DFT results

Pd(001) on Ta2O5(111) (B-type pentoxide structure)
functional: r²SCAN+rVV10 with HSE06 band edges
Schottky barrier to the conduction band: 1.58 eV

I41/a CaZnF4(112) on Fm-3m GeTe(111)
functional: r²SCAN+rVV10
interface separation energy: 0.333 J m⁻²
smallest cross-interface atomic separation: 2.42 Å
interface dipole barrier: 0.579 eV